{"compound": "cubic Cd3Ce", "space_group": "Fm-3m, #225", "method": "r2SCAN", "Ce 5d partial density of states at the Fermi level per eV per Ce atom": 0.64, "Ce 4f partial density of states at the Fermi level per eV per Ce atom": 0.59, "Cd 4d partial density of states at the Fermi level per eV per Cd atom": 0.008}